Calculated properties

Compound & Case & Method & Remark & Mean bond length of Sb [Å] & Shortest bond of Sb [Å] & Effective coordination number of Sb & Largest displacement of Sb from its ideal site [Å] & Mean bond length of Ti [Å] & Shortest bond of Ti [Å] \\
\hline
rutile TiO2 with 1 Sb for Ti and 1 N for O in 8 formula units & lowest arrangement found, stress-free, space group Imm2 & r2SCAN+rVV10 & not checked against measurements & 1.994 & 1.975 & 6 & 0.01 & 1.958 & 1.870 \\